cubic Tb2MgS4 [Fd-3m] by DFT (r2SCAN) => formation energy -2.2 eV/atom
trigonal AgSbTe2 [P-3m1] by r2SCAN+rVV10 => formation energy -0.1 eV/atom; vs experimental value: AgSbTe2 (Fm-3m): formation enthalpy -44.5 kJ/mol (298 K, EMF)
trigonal MgSi5 [P-3m1] by DFT (r2SCAN) => formation energy 0.1 eV/atom
Y2Co2Se5 [C2/m] by r2SCAN+rVV10 => formation energy -1.3 eV/atom
monoclinic CaNF [P2/m] by DFT (r2SCAN) => formation energy -2.3 eV/atom
Pd3Tl [P63/mmc] by DFT (r2SCAN) => formation energy -0.2 eV/atom
orthorhombic Co2IrO4 [Pmn21] by r2SCAN+U => formation energy -1.1 eV/atom
tetragonal ZnGeSb2 [P-4m2] by DFT (r2SCAN) => formation energy 0.0 eV/atom
monoclinic Sc3AsSe6 [C2/m] by r2SCAN+rVV10 => formation energy -1.4 eV/atom
tetragonal KScO2 [I-42d] by DFT (r2SCAN) => formation energy -2.9 eV/atom
trigonal Mg5CrAs4 [P-3m1] by r2SCAN+rVV10 => formation energy -0.6 eV/atom
monoclinic Ge3As6S [C2/m] by r2SCAN+rVV10 => formation energy -0.1 eV/atom
orthorhombic BaW2P2Se2 [Pmm2] by r2SCAN+rVV10 => formation energy -0.8 eV/atom
monoclinic SrSnNbN3 [P2/c] by DFT (r2SCAN) => formation energy -0.9 eV/atom
tetragonal Ac2CuFeO6 [I4/m] by r2SCAN+U => formation energy -2.6 eV/atom
cubic Cu6FeO8 [Fm-3m] by DFT (r2SCAN) => formation energy -0.8 eV/atom